Computed values

triclinic C14H12N2O4 in P-1, +1.6% biaxial strain in the (001) plane
functional: r²SCAN+rVV10
strain energy per atom: 0.208 meV/atom
average in-plane normal stress (+ tensile, − compressive): 0.233 GPa